{"compound": "triclinic YPd₇Au₄", "space_group": "#2", "method": "DFT (r2SCAN)", "net magnetic moment μ [μB per atom]": 0.00}
{"compound": "rhombohedral ordered HoTe₀.₂S₀.₈", "space_group": "#166", "method": "DFT (r2SCAN)", "remark": "4f moments left out", "net magnetic moment μ [μB per atom]": 0.00}
{"compound": "tetragonal AgCuZnSiTe₄", "space_group": "#82", "method": "hybrid DFT (HSE06)", "net magnetic moment μ [μB per atom]": 0.00}
{"compound": "orthorhombic Pb₂₃ZnO₂₄", "space_group": "#38", "method": "HSE06+D3", "net magnetic moment μ [μB per atom]": 0.00}